First-principles data

Bi4Si3O12 in I-43d, bismuth-site titanium (Ti_Bi), 1/8 substitution | SevenNet-0 (machine-learned potential) | substitution energy E_sub -3.57 eV
Ti2Pd3Ag in P4mm, silver-site cadmium (Cd_Ag), 1/4 substitution | r2SCAN | substitution energy E_sub -0.20 eV